First-principles data

At the r2SCAN meta-GGA level, orthorhombic In₂O₃ in Pbcn (+4.5% (001) biaxial strain) shows a longest distance from O to its first shell of neighbours of 2.402 Å and a strain normal to the (001) plane of -3.780 %.